Simulation summary

Crystal	Symmetry	Functional	Result
Al₂Br₂GeSe₃	P-3m1, No. 164	r²SCAN+D4	density ρ 4.05 g/cm³; energy relative to competing phases 10 meV per atom; DOS at EF 0.04 per eV per atom
CN₄Th₂	Immm, No. 71	DFT (r2SCAN)	density ρ 6.38 g/cm³; energy relative to competing phases 74 meV per atom; E_coh 6.92 eV atom⁻¹